{"compound": "palladium platinum silicide PdPtSi2", "space_group": "P21/m", "method": "r2SCAN", "reflectivity at 450 nm [%]": 48, "reflectivity at 550 nm [%]": 43, "reflectivity at 633 nm [%]": 44, "reflectivity at 650 nm [%]": 44}
{"compound": "Ag-Au-Sn compound Ag6Au5Sn", "space_group": "Immm", "method": "r2SCAN", "reflectivity at 450 nm [%]": 68, "reflectivity at 550 nm [%]": 80, "reflectivity at 633 nm [%]": 84, "reflectivity at 650 nm [%]": 84}
{"compound": "Fe-Co compound Fe4Co", "space_group": "I4/m", "method": "r2SCAN", "reflectivity at 450 nm [%]": 51, "reflectivity at 550 nm [%]": 51, "reflectivity at 633 nm [%]": 54, "reflectivity at 650 nm [%]": 55}
{"compound": "TmPtGa", "space_group": "Pnma", "method": "r2SCAN", "reflectivity at 450 nm [%]": 40, "reflectivity at 550 nm [%]": 46, "reflectivity at 633 nm [%]": 49, "reflectivity at 650 nm [%]": 50}
{"compound": "calcium rhodium zinc boride Ca2Rh5ZnB2", "space_group": "P4/mbm", "method": "r2SCAN", "reflectivity at 450 nm [%]": 42, "reflectivity at 550 nm [%]": 48, "reflectivity at 633 nm [%]": 53, "reflectivity at 650 nm [%]": 53}
{"compound": "La-Mg-Pd-Al compound La2Mg3Pd2Al", "space_group": "Cm", "method": "r2SCAN", "reflectivity at 450 nm [%]": 58, "reflectivity at 550 nm [%]": 62, "reflectivity at 633 nm [%]": 61, "reflectivity at 650 nm [%]": 61}
{"compound": "V-Cr-Al compound V3Cr2Al", "space_group": "P4/mmm", "method": "r2SCAN", "reflectivity at 450 nm [%]": 57, "reflectivity at 550 nm [%]": 56, "reflectivity at 633 nm [%]": 53, "reflectivity at 650 nm [%]": 53}
{"compound": "Sr-Zn-Al compound SrZn6Al4", "space_group": "P-6m2", "method": "r2SCAN", "reflectivity at 450 nm [%]": 77, "reflectivity at 550 nm [%]": 79, "reflectivity at 633 nm [%]": 77, "reflectivity at 650 nm [%]": 77}
{"compound": "Ba-Sr-Sn compound BaSr2Sn6", "space_group": "P6/mmm", "method": "r2SCAN", "reflectivity at 450 nm [%]": 44, "reflectivity at 550 nm [%]": 52, "reflectivity at 633 nm [%]": 55, "reflectivity at 650 nm [%]": 54}
{"compound": "CaSc2Pt2", "space_group": "I4/mmm", "method": "r2SCAN", "reflectivity at 450 nm [%]": 33, "reflectivity at 550 nm [%]": 46, "reflectivity at 633 nm [%]": 54, "reflectivity at 650 nm [%]": 53}
{"compound": "Cu3Au-type Ni3Pt", "method": "r2SCAN", "reflectivity at 450 nm [%]": 68, "reflectivity at 550 nm [%]": 70, "reflectivity at 633 nm [%]": 70, "reflectivity at 650 nm [%]": 70}
{"compound": "TaNi9Al2", "space_group": "P4/mmm", "method": "r2SCAN", "reflectivity at 450 nm [%]": 58, "reflectivity at 550 nm [%]": 62, "reflectivity at 633 nm [%]": 67, "reflectivity at 650 nm [%]": 68}
{"compound": "LaPTe", "space_group": "P21/m", "method": "r2SCAN+rVV10", "reflectivity at 450 nm [%]": 37, "reflectivity at 550 nm [%]": 36, "reflectivity at 633 nm [%]": 33, "reflectivity at 650 nm [%]": 33}
{"compound": "Mg-Ti-Pd compound MgTi3Pd12", "space_group": "P4/mmm", "method": "r2SCAN", "reflectivity at 450 nm [%]": 61, "reflectivity at 550 nm [%]": 64, "reflectivity at 633 nm [%]": 69, "reflectivity at 650 nm [%]": 69}
{"compound": "Hf-Pd-Pt-Al compound HfPdPtAl", "space_group": "F-43m", "method": "r2SCAN", "reflectivity at 450 nm [%]": 36, "reflectivity at 550 nm [%]": 37, "reflectivity at 633 nm [%]": 46, "reflectivity at 650 nm [%]": 52}
{"compound": "RhPt2", "space_group": "P-3m1", "method": "r2SCAN", "reflectivity at 450 nm [%]": 72, "reflectivity at 550 nm [%]": 76, "reflectivity at 633 nm [%]": 79, "reflectivity at 650 nm [%]": 80}
{"compound": "Sc-Mn-In compound Sc6MnIn2", "space_group": "P-62m", "method": "r2SCAN", "reflectivity at 450 nm [%]": 44, "reflectivity at 550 nm [%]": 41, "reflectivity at 633 nm [%]": 45, "reflectivity at 650 nm [%]": 46}
{"compound": "CaNi4Ga", "space_group": "Cmmm", "method": "r2SCAN", "reflectivity at 450 nm [%]": 55, "reflectivity at 550 nm [%]": 60, "reflectivity at 633 nm [%]": 62, "reflectivity at 650 nm [%]": 62}
{"compound": "Y2Ir3AuGe4", "space_group": "P-4m2", "method": "r2SCAN", "reflectivity at 450 nm [%]": 36, "reflectivity at 550 nm [%]": 43, "reflectivity at 633 nm [%]": 53, "reflectivity at 650 nm [%]": 56}
{"compound": "BaRuZn2Ge", "space_group": "P4/mmm", "method": "r2SCAN", "reflectivity at 450 nm [%]": 41, "reflectivity at 550 nm [%]": 39, "reflectivity at 633 nm [%]": 40, "reflectivity at 650 nm [%]": 40}
{"compound": "Y-Cd compound YCd3", "space_group": "Cmcm", "method": "r2SCAN", "reflectivity at 450 nm [%]": 53, "reflectivity at 550 nm [%]": 58, "reflectivity at 633 nm [%]": 62, "reflectivity at 650 nm [%]": 63}
{"compound": "Ca-Ti-Bi compound CaTi3Bi4", "space_group": "Fmmm", "method": "r2SCAN", "reflectivity at 450 nm [%]": 45, "reflectivity at 550 nm [%]": 48, "reflectivity at 633 nm [%]": 55, "reflectivity at 650 nm [%]": 56}
{"compound": "CoRh4Ga5", "space_group": "P4/mmm", "method": "r2SCAN", "reflectivity at 450 nm [%]": 47, "reflectivity at 550 nm [%]": 45, "reflectivity at 633 nm [%]": 49, "reflectivity at 650 nm [%]": 49}
{"compound": "Ta-Rh-Pt compound TaRhPt3", "space_group": "C2/c", "method": "r2SCAN", "reflectivity at 450 nm [%]": 58, "reflectivity at 550 nm [%]": 55, "reflectivity at 633 nm [%]": 56, "reflectivity at 650 nm [%]": 56}